Computed values

Crystal; System; Method; Remark; Orientationally averaged static dielectric constant, clamped cell; Clamped out-of-plane static dielectric constant, with the fourfold axis tilted about 55° from the normal; Minimum principal static dielectric constant (clamped, constant strain); Intermediate principal value of the clamped static dielectric tensor; ε_max^S (static, largest principal value)
P42/nmc tetragonal HfO2, Nd on 6.25% of cation sites, compensating O vacancies on 1.56% of O sites; on a (111) polar-phase template at -2% epitaxial strain, in its own energetically favored orientation, one Hf30Nd2O63 quasirandom configuration; r2SCAN+rVV10; "this method missed its lab check; the tetragonal cell is distorted, and is tetragonal only on average; linear only in small fields"; 37.1; 54.8; 23.7; 25.6; 61.9